SnMg4Si (No. 123)
functional: revTPSS
average DOS within approximately ±0.4 eV of the Fermi level: 0.107 states/eV per atom

Ga5CoY (No. 123), neutral H interstitial, cell size N_atoms = 28
functional: revTPSS
average DOS within approximately ±0.4 eV of the Fermi level: 0.344 states/eV per atom